We ran r2SCAN+rVV10 on the reaction S-S + HCl → S-Cl + H-S of one molecule with one S-S bond in a-GeS$_{2}$ (at one 2.06 Å bond picked as typical, with the attacked S bonded to 1 S and 1 Ge, and the leaving S to 1 S and 1 Ge at an angle of 95° to the bond, before the molecule comes) (remark: a learned potential made the glass) and found that its Bader charge on the attacked S atom is -0.32 e and its leaving S Bader charge is -0.32 e.